DFT results

With r2SCAN with semicore states, we obtain for an O atom (bonded to 3 Ga at 1.80 to 2.05 Å) in amorphous Ga-Zn oxide (Ga:Zn = 5:1) (defect-free, quenched sample 8) (remark: such values missed their lab check; a learned potential made the glass) a C_Q (e²qQ/h) of ¹⁷O of -4.28 MHz. Calculations on a bilayer of boron phosphide on WSSe (Se-W-S from the bottom) with its upper layer shifted 5/12 of the cell's long diagonal from AbA Ab stacking (sites lettered from the bottom, anions in capitals, strained to a common lattice, AbA Bc is at 1/3) with r2SCAN+rVV10 (remark: not checked against measurements) yield an E − E(AbA Bc) of 8.94 meV per unit cell, an interlayer distance between facing atomic planes of 3.432 angstrom and a ΔV (top vacuum − bottom vacuum) of -588.9 mV.